DFT results

compound, space group, case, method, remark, result
amorphous In-Ga-Zn oxide (In:Ga:Zn = 1:3:2), -, "O atom (neighbours Ga at 1.84 Å (which has 3 O), Zn at 2.15 Å (4 O), In at 2.40 Å (6 O), In at 2.44 Å (6 O); 2.35 Å from the defect) at an O vacancy (charge +1; the missing O was bonded to 1 In and 3 Ga; nearest metals Ga at 1.6 Å, Ga at 1.8 Å, Ga at 2.3 Å, In at 2.4 Å and Ga at 3.2 Å)", LAK on r2SCAN geometries, a learned potential made the glass; this form is never the stable one in HSE06, local s spin magnetization inside the PAW sphere 0.006 electrons; p contribution to the atom's net spin in its projector augmented-wave (PAW) sphere 0.085 electrons
AlH2(CH3O) adsorbed on Al-terminated Al3Ta(110), -, -, RPBE//rev-vdW-DF2, the same calculation in rev-vdW-DF2 missed its lab check, "adsorption energy E_ads (negative = bound) -1.84 eV; formation energy relative to Al(s), CH4(g), H2O(g) and H2(g) -0.40 eV"
reaction SiCl* + H* → HCl* + Si* on Si-terminated MnP-type RhSi(011) (axes b < a < c), -, -, harmonic transition-state theory on optB88-vdW//rev-vdW-DF2, the same calculation in rev-vdW-DF2 missed its lab check on barriers, "log10(k_f/s⁻¹) at 200 °C, per site at unit coverages -1.5; log10(k_f/s⁻¹) at 300 °C, per site at unit coverages 1.1; log10(k_f/s⁻¹) at 400 °C, per site at unit coverages 2.9; log10 of the reverse rate constant in s⁻¹ at 300 °C, per site at unit coverages 8.6"
unsupported (101) nanosheet comprising 8 cationic layers of m-HfO2 (P21/c), -, no adsorbates, one-shot HSE06 on r2SCAN+rVV10 orbitals and geometries, not checked against measurements, surface energy γ (mean of both faces) 1.7 J m-2; relative energy with the bulk monoclinic (P21/c) phase set to zero 543.7 meV per cation
wurtzite Al0.83Sc0.17N with La on 2.08% of the cation sites, -, "stress-free, one quasi-random Al39Sc8LaN48 cell", LDA, -, "basal-plane static dielectric constant at fixed strain 9.43; κ_33 (static, fixed strain) 11.87"
beta-Ga2O3, "C2/m, no. 12", "interstitial hydrogen atom next to iron on the gallium site, charge +1, spin 5/2, on the Ga site with 6 O at a mean 2.00 Å, about Cs symmetry, nucleus: Ga with 6 O at 1.93 to 2.08 Å, 3.06 Å from the atom with the most spin, mean of 2 alike", r2SCAN on HSE06 geometries, the isotropic part lacks core polarization; in a test radical the isotropic part was over 25% off the all-electron value, gallium-69 contact hyperfine constant 4.91 MHz; ⁶⁹Ga anisotropic hyperfine parameter b (A∥ = a + 2b) 0.75 MHz
cubic Al, "Fm-3m, no. 225", "exchange of a solute Mn atom with a neighboring Al vacancy, migration path of 2.83 Å, initial-to-final site vector (0, 0.5, 0.5) in crystal coordinates", RPBE, not checked against measurements, migration energy E_m 0.94 eV
amorphous Si3N4 with 4.3 NH2 and 4.3 NH per nm², -, "reaction N-H* + MoO2(acac)2 → N-MoO(OH)(acac)2* (MoO2(acac)2 = bis(acetylacetonato)dioxomolybdenum), 2.33 nm² cell, gas at 10 Pa", transition-state theory on optB88-vdW//r2SCAN+rVV10, "r2SCAN+rVV10 missed its lab check on sticking probabilities; its edge-sharing tetrahedra may be unusually reactive; one patch of a glass that a learned potential made; the product can fall back, so it assumes a further step that takes 1 s; the slab has a lower form; with estimated vibrations", "log10 of the site-normalized net reaction rate in s⁻¹ at 150 °C, with competing channels neglected -6.0; log10 of the site-normalized net reaction rate in s⁻¹ at 250 °C, with competing channels neglected -7.8; log10 of the site-normalized net reaction rate in s⁻¹ at 350 °C, with competing channels neglected -9.2; log10 of the site-normalized net reaction rate in s⁻¹ at 450 °C, with competing channels neglected -10.1"
amorphous In-Ga-O with In:Ga = 3:1, -, "Ga atom (bonded to 4 O; 2.86 Å from the defect) at an O vacancy holding one H (charge +1; as H on metal; the missing O was bonded to 3 In and 1 Ga; nearest metals In at 2.0 Å, In at 2.2 Å, In at 2.3 Å, Ga at 2.9 Å and In at 3.7 Å)", r²SCAN, such values missed their lab check; a learned potential made the glass, nuclear quadrupole coupling constant C_Q of ⁷¹Ga 13.2 MHz; EFG tensor asymmetry 0.11
"AlN(0001), with NH2 on three in four of the top Al atoms and NH3 on the rest", -, "reaction Ru(cymene)(chd) → Ru(cymene)* + chd (Ru(cymene)(chd) = (1,3-cyclohexadiene)(p-cymene)ruthenium), 1.00 nm² cell, gas at 10 Pa", transition-state theory on HSE06-D3(BJ)//r2SCAN+rVV10, "r2SCAN+rVV10 missed its lab check on sticking probabilities; a lower path may exist; an upper limit; crowded by its periodic images; from a constrained structure, not a true saddle; the polar slab has an unscreened field; with estimated vibrations", "activation energy of the reaction from the adsorbed state, from the local Arrhenius slope at 250 °C 3.06 eV; log10(k/s⁻¹) from the adsorbed state at 250 °C -17.6"
the reaction SiH2F2* → SiH2F* + F* on Mo(321), -, -, rev-vdW-DF2, it probably has a faster way to split; further bonds break past the saddle, "breaking F-Si bond distance at the TS 2.30 angstrom; abs(ν_imag) at the TS, rigid slab 207 cm^-1; transition-state net Bader charge of the adsorbate -1.02 e; ΔE_ZPE‡ for the forward reaction -0.01 eV"
gaseous SiMe3(NH2)⁺, -, "doublet, cation of: aminotrimethylsilane", ωB97X-D3(BJ), -, Si Hirshfeld charge 0.49 e; lowest net Hirshfeld charge of an individual CH₃ ligand 0.02 e; maximum Hirshfeld charge on a single methyl ligand 0.06 e; Hirshfeld charge of the amido ligand 0.40 e; Hirshfeld spin density on Si 0.05; lowest Hirshfeld spin population among the CH3 ligands 0.01